Calculated properties

BaSnMoO6 in C2/m was studied in r2SCAN, where its volume equals 20.0 Å³/atom.
Within r2SCAN+rVV10, CuSeS3 in P3m1 is found to have a magnetic moment of 0.00 μB/atom.
Co3PdAs2 in P4mm (double counting: fixed, bands: r2scan, kelvin: 300) was studied in r2SCAN+DMFT at 300 K with a fixed double counting, where its magnetic ions' share of the states at the poorer edge of the gap by DMFT, taken as 0 if there is no gap or a wide band sets it equals 0.00 %.
Within r2SCAN, Hf2TaC2N in P63/mmc is found to have a magnetic moment of 0.00 μB/atom.
orthorhombic Ba₃RuO₅ in Cmmm was studied in r2SCAN, where its volume equals 16.7 Å³/atom.
triclinic Au₂SbSe₃ in P-1 was studied in r2SCAN+rVV10, where its density equals 7.82 g/cm³, its energy above competing phases equals 49 meV/atom and its cohesive energy equals 3.20 eV/atom.
orthorhombic NbNi₃P₃ in Amm2 was studied in r2SCAN+rVV10, where its volume equals 12.7 Å³/atom.
Within r2SCAN, tetragonal Ba₃Ru₂P₄ in I4/mmm (remark: the magnetic order is undecided) is found to have a largest atomic moment of 0.31 μB, a magnetisation of 0.03 T, a size of the spin polarisation at Fermi level of 35 % and a lead of parallel spins over the best other order of 0.0 meV per magnetic atom.